First-principles data

crystal & case & method & remark & Ta 4f7/2 core-level binding energy relative to E$_F$ (calibrated against one experimental peak) [eV] \\
\hline
clean (100) facet of the cubic polymorph of TaN (distorted structure) & surface Ta atom (bonded to 5 N, and to F of the adsorbate; 0.5 Å below the adsorbate-free surface's top heavy atom) beside reacted HF (split into F (on Ta) and H (on Ta)), coverage 0.65 × 10¹⁴ cm⁻² & PBEsol ΔSCF on r²SCAN+rVV10 geometries & its lab check passed, but had no case like this; the thin slab distorts; the surface is metastable, as it has a lower form; the slab is probably too thin, so it may be 0.4 eV off; its calibration, in a metal, may not carry over; other products may be lower & 24.12 \\